According to rev-vdW-DF2, the band of the O-H stretch of hydrogen-bonded OH bonded to Si and Ta (one mode per cell) at the reacting site before the step Ta-O-H* + HfCl4 → Ta-O-HfCl3* + HCl (earlier: TaCl5 binds at O-H and loses Cl as HCl, then H2O replaces the grafted group's Cl with OH, releasing HCl (four times)) on (101) surface of α-cristobalite SiO2 with 4.9 Q³ silanols/nm² (1.6 nm² supercell) (remark: not checked against measurements) has an IR intensity per cell with the field normal to the surface of 130 km/mol.